## cubic ZrN (Fm-3m, no. 225), uniaxial strain εzz, z ⊥ (111), εxx = εyy = εxy = 0
DFT-r2SCAN results
true tensile stress σ at ε = 1.2%: 5.06 GPa
true tensile stress σ at ε = 3%: 12.3 GPa
true tensile stress σ at ε = 6%: 23.1 GPa
true tensile stress σ at ε = 9%: 32.8 GPa
true tensile stress σ at ε = 12%: 41.4 GPa
true tensile stress σ at ε = 15%: 49.0 GPa

## PtAl2 (Fm-3m), fluorite-type structure, in tension along [221], other stresses relaxed
RPBE results
remark: past the first instability in r2SCAN
true tensile stress σ at ε = 12.5%: 11.5 GPa
true tensile stress σ at ε = 15%: 12.7 GPa
true tensile stress σ at ε = 17.5%: 13.4 GPa
true tensile stress σ at ε = 20%: 13.9 GPa
true tensile stress σ at ε = 22.5%: 15.1 GPa
true tensile stress σ at ε = 25%: 16.1 GPa

## tetragonal TaAl3 (I4/mmm, no. 139), TiAl3-type (D022) structure, pulled in tension along [100] under a constant hydrostatic pressure of 8 GPa, other stresses allowed to relax, with stress and strain zeroed at the pressurized state
DFT-r2SCAN results
remark: past the first instability in r2SCAN
true tensile stress σ at ε = 17.5%: -1.44 GPa

## tetragonal SiO2 (P4_12_12, no. 92), low-cristobalite structure, pulled along [110], all other stress components zero
DFT-r2SCAN results
remark: the structure may change to another form before the highest stress; past the first instability in r2SCAN
true tensile stress σ at ε = 52.5%: 67.2 GPa
true tensile stress σ at ε = 53.8%: 68.0 GPa